DFT results

single Cu adatom at an A-type step on Cu(111) with 50% W in the edge row, at every other site by transition-state theory on r²SCAN+rVV10 with PBEsol's prefactor (remark: this method missed its lab check on barriers; the slab's magnetism may be an artefact; the added element's arrangement is assumed; only a scale, as the barrier is under 3 kT) -> rate per path of hopping on the terrace (25 °C) 1.4e+11 s⁻¹, rate per path of hopping on the terrace (100 °C) 2.4e+11 s⁻¹, rate per path of hopping on the terrace (250 °C) 4.5e+11 s⁻¹, rate per path of hopping on the terrace (400 °C) 6.3e+11 s⁻¹
individual Cu adatom at the Rh(111) B-step with triangular microfacets by transition-state theory on r²SCAN+rVV10 with PBEsol's prefactor (remark: this method missed its lab check on barriers; the slab's magnetism may be an artefact; only a scale, as the barrier is under 3 kT) -> rate per path of hopping on the terrace (250 °C) 1.2e+11 s⁻¹, rate per path of hopping on the terrace (400 °C) 2.3e+11 s⁻¹